Formula & System & Functional & Remark & Result \\
\hline
interstitial Ag near the interface of amorphous HfO2 on amorphous In3GaZn2O8 & 0.5 Å into the amorphous In3GaZn2O8 from interface 2, bonded to 4 O at charge +3, bonded to 3 O + 1 Zn at charge +1 & HISS & one site in one model; includes a wider rearrangement of the stack; the same calculation in HSE06 missed its lab check & Et − Ev (+3/+2), a-In3GaZn2O8 1.00 eV; Et − Ev (+2/+1), a-In3GaZn2O8 1.25 eV \\
missing O atom near the interface of amorphous Al2O3 with amorphous In3GaZn2O8 & 3.9 Å from interface 1 in a-In3GaZn2O8, coordinated by 1 Ga, 2 In and 1 Zn & DFT-HSE06 & one site in one model; a metastable level; the glass itself may hold the carrier; not converged with the cell's size; a charge may be bound only by the small cell; this method missed its lab check & Et − Ev (+1/0), a-In3GaZn2O8 2.14 eV; Ec − E(+1/0), amorphous In3GaZn2O8 0.12 eV; Et − Ev (+1/0), a-Al2O3 2.00 eV; Ec − E(+1/0), amorphous Al2O3 3.44 eV \\